First-principles data

## gaseous SnMe3(CH2SiMe3), name: trimethyl(trimethylsilylmethyl)tin
binary-encounter-Bethe (BEB) theory on G0W0 levels//ωB97X-D3(BJ) results
remark: not checked against measurements
electron energy at the peak of the ionisation cross section: 66 eV

## gaseous LaH(OEt)2, name: diethoxohydridolanthanum
ωB97M-V//ωB97X-D3(BJ) results
hydrogen 1s content of the orbital vacated by vertical electron removal: 65 %
lanthanum 5d content of the orbital vacated by vertical electron removal: 12 %
lanthanum 6s content of the orbital vacated by vertical electron removal: 10 %
oxygen 2p content of the orbital vacated by vertical electron removal: 7 %
RMS radius of the vertically ionized orbital: 1.6 Å

## Au [Fm-3m], solute Be atoms
r2SCAN results
remark: this method missed its lab check on differences between solutes
equilibrium Ea for diffusion via vacancies, from the ground-state site: 0.45 eV

## amorphous InGaZnO4 with 6.9 × 10¹⁴ OH groups/cm², reaction OH* + EtOH → OEt* + H2O (surface group's replacement), periodic cell with a 1.16 nm² cross section
transition-state theory on rev-vdW-DF2//r²SCAN+rVV10 results
remark: not checked against measurements; one patch of a glass that a learned potential made; the barrier may be largely the molecule's release from another site; the products lie above the transition state
log10 reaction rate (s⁻¹ per free site, from the gas, 1 Torr, 100 °C): 4.3
log10 reaction rate (s⁻¹ per free site, from the gas, 1 Torr, 200 °C): 3.4
log10 reaction rate (s⁻¹ per free site, from the gas, 1 Torr, 300 °C): 2.8
log10 reaction rate (s⁻¹ per free site, from the gas, 1 Torr, 400 °C): 2.4
log_10 k(100 °C) for barrier crossing by the adsorbed reactant (k in s⁻¹): 5.8
log_10 k(200 °C) for barrier crossing by the adsorbed reactant (k in s⁻¹): 7.3